Calculations on gallium vacancy near the heterointerface of pseudomorphic Al0.25Ga0.75N grown on GaN(0001) (1.0 Å into the Al0.25Ga0.75N from interface 2, the N face, (000-1), of GaN against Al0.25Ga0.75N, at a site bonded to 4 N) with HSE06 hybrid DFT (remark: one site in one model; the defect moves or rebonds away from this site; not converged with the cell's size; this method missed its lab check) yield a Franck–Condon (vertical) charge transition level, +4 → +3, above the GaN valence band edge of 0.74 eV, a Franck-Condon shift in the final state of the +4 → +3 charge transition of 0.72 eV and a configuration coordinate displacement ΔQ for the +4/+3 transition of 2.0 amu^½ Å.
Calculations on gallium vacancy near the heterointerface of pseudomorphic Al0.5Ga0.5N grown on GaN(0001) (4.1 Å into the Al0.5Ga0.5N from interface 1, the Ga face, (0001), of GaN against Al0.5Ga0.5N, at a site bonded to 4 N) with HSE06 hybrid DFT (remark: one site in one model; this method missed its lab check) yield a Franck–Condon (vertical) charge transition level, -2 → -3, above the GaN valence band edge of 2.92 eV, a Franck-Condon shift in the final state of the -2 → -3 charge transition of 0.78 eV, a Franck–Condon (vertical) charge transition level, -3 → -2, above the GaN valence band edge of 1.53 eV, a Franck-Condon shift in the final state of the -3 → -2 charge transition of 0.60 eV and a configuration coordinate displacement ΔQ for the -2/-3 transition of 1.6 amu^½ Å.
Calculations on V_Ga near the interface of SiO2 on polar GaN surfaces (1.2 Å into the GaN from interface 2, the N face, (000-1), of GaN against SiO2, at a site bonded to 4 N) with HSE06 hybrid DFT (remark: one site in one model; includes a wider rearrangement of the stack; not converged with the cell's size; this method missed its lab check; includes rebonding) yield a Franck–Condon (vertical) charge transition level, +3 → +2, above the GaN valence band edge of 2.15 eV, a Franck-Condon shift in the final state of the +3 → +2 charge transition of 1.07 eV and a configuration coordinate displacement ΔQ for the +3/+2 transition of 10.4 amu^½ Å.